DFT results

formula, symmetry, method, remark, mixing energy relative to Ca2InGaN2 and Ca2InGaP2 in the P4mm structure [meV/atom]
Ca2InGaPN, Imm2, AM05, doubtful: it includes the strain energy of another functional's geometry, 93.55